Crystal & Case & Method & Remark & Result \\
\hline
Si$_{0.5}$Ge$_{0.5}$(100)-(2×1):H (one H bonded to each dimer atom) & band of the symmetric Hf-Cl stretch of Cl bonded to Hf (one mode per cell) at the reacting site after the step Si-H* + HfCl4 → Si-HfCl3* + HCl, 1.2 nm² cell & DFT (PBEsol) & one random arrangement of the alloy; the product may have lower forms & bond length averaged over the stretching bonds 2.300 Å \\
bare Cu(111) surface & reaction Ta(NMe2)5 → C10H29N5Ta* + H* (by C-H scission; Ta(NMe2)5 = pentakis(dimethylamido)tantalum) at a full inhibitor layer of butanethiol (bound by BuSH → C4H9S* + ½ H2; 6.1 per nm²), 1.48 nm² cell, gas at 10 Pa & transition-state theory on rev-vdW-DF2//r2SCAN+rVV10 & not checked against measurements; a surface atom is drawn up, over an unknown barrier; from a constrained structure, not a true saddle; the final products' energy is unknown; with estimated vibrations & base-10 logarithm of the per-site net rate in s⁻¹ at 150 °C, assuming no competing reactions -58.0; base-10 logarithm of the per-site net rate in s⁻¹ at 250 °C, assuming no competing reactions -47.2; base-10 logarithm of the per-site net rate in s⁻¹ at 350 °C, assuming no competing reactions -39.9 \\